Computed values

Ca2Y3S6 (space group C2/m) by DFT (r2SCAN) → average volume per atom 24.0 Å³/atom
Mg3Ga12Al (space group P4/mmm) by DFT (r2SCAN) → average volume per atom 17.6 Å³/atom
La2PBr2 (space group P-3m1) by r2SCAN+rVV10 → EFG tensor eigenvalue Vzz for Br -0.48 ×10²¹ V/m², EFG asymmetry parameter η at the Br site 0.00, magnitude of e²qQ/h at the Br site 3.62 MHz, highest pure quadrupole resonance frequency of bromine 1.81 MHz
YCuSb2 (space group P4/nmm) by DFT (r2SCAN) → Fermi-level density of states 0.30 per eV per atom